First-principles data

formula; system; method; remark; height relative to the layer mid-plane (negative below) [Å]
Zr/1H-MoTe2 monolayer with one upper-face Te monovacancy (one Zr atom, no substrate); adsorbed from above; r2SCAN+rVV10; this method missed its lab check; 1.96